DFT results

At the PBEsol on rescaled r²SCAN geometries level, the V_N–C complex in orthorhombic Mo1 N1 in Pnma, #62 (C in 6-fold Mo coordination) (remark: not checked against measurements) shows a binding energy Eb between the vacancy and the C interstitial (zero-point vibrations omitted, positive if binding is favourable) of 4.57 eV and an Eb(C–vacancy) for interstitial C (positive = bound, incl. r²SCAN ZPE) of 4.57 eV.